Simulation summary

| Crystal | Case | Method | Surface energy [J/m²] |
|---|---|---|---|
| beta-thorium tetrachloride | (110) face, 11.9 Å slab | CHGNet 0.3.0 (machine-learned potential) | 0.15 |